Task: estimate the CCSD(T)//ωB97X-D3(BJ) result for the gas-phase dissociative ionization e⁻ + ScCl2(NMe2) → ScCl2 + NMe2⁺ (rearranged) + 2 e⁻ (remark: not checked against measurements).
Answer: 0 K thermochemical threshold energy 10.05 eV

Task: estimate the r²SCAN on HSE06 geometries result for C on B's site next to C on B's site in h-BN in P63/mmc (at the measured lattice, charge +1, spin 1/2, about C2v symmetry).
Answer: total boron spin population 0.19 electrons, total carbon spin population 0.67 electrons and total nitrogen spin population 0.14 electrons